First-principles data

Task: estimate the SCAN result for an ultrathin sheet of SnTiO3 (same cell size and shape as SnHfO3).
Answer: electron affinity 3.46 eV

Task: estimate the HSE06@PBE result for a sheet of WMo2S6 (+1.6% biaxial strain in its plane).
Answer: electron affinity 3.87 eV

Q: What does LAK give for an ultrathin sheet of ordered W0.25Mo0.75S0.25Se1.75 (-2% in-plane biaxial strain) (remark: doubtful)?
A: The electron affinity is 3.85 eV.

Task: estimate the DFT-PBE result for a sheet of ScSbSeTe2.
Answer: electron affinity 4.24 eV

Q: What does r2SCAN+SOC give for an ultrathin sheet of WTe2?
A: The electron affinity is 3.77 eV.

Task: estimate the DFT-PBEsol result for an ultrathin sheet of ordered In0.5Ga0.5Se (+1.2% in-plane biaxial strain) (remark: doubtful).
Answer: electron affinity 4.58 eV

Task: estimate the PW91 result for an ultrathin sheet of PtSSe (+1% in-plane biaxial strain) (remark: doubtful).
Answer: electron affinity 4.90 eV

Q: What does DFT (r2SCAN) give for an ultrathin sheet of SnSe2?
A: The electron affinity is 5.23 eV.